DFT results

| compound | space group | case | method | remark | result |
|---|---|---|---|---|---|
| sinoite (Si2N2O) | - | O_N-O_N complex | PBE0 | the host may rearrange around O_N–O_N(-1) | E_bind (isolated defects minus complex) for (O_N-O_N)[−] from O_N[−] + O_N[0] 1.47 eV |
| baddeleyite-type HfO2 | - | Zr_Hf-H_i complex | HSE06 | - | E_bind (isolated defects minus complex) for (Zr_Hf-H_i)[+] from Zr_Hf[0] + H_i[+] 0.00 eV; E_bind (isolated defects minus complex) for (Zr_Hf-H_i)[−] from Zr_Hf[0] + H_i[−] 0.07 eV |
| beta-Ga2O3 | C2/m | Zr on Ga's site next to Zr on Ga's site | r2SCAN | - | E_bind (isolated defects minus complex) for (Zr_Ga-Zr_Ga)[2+] from Zr_Ga[+] + Zr_Ga[+] -0.24 eV |
| zinc-blende GaSb | F-43m, no. 216 | Be_Ga-V_Sb complex | HSE06 | the host may rearrange around Be_Ga–v_Sb(-2); v_Sb(-1) can rearrange into a lower defect; v_Sb can rearrange into a lower defect | E_bind (isolated defects minus complex) for (Be_Ga-V_Sb)[2−] from Be_Ga[−] + V_Sb[−] 0.08 eV |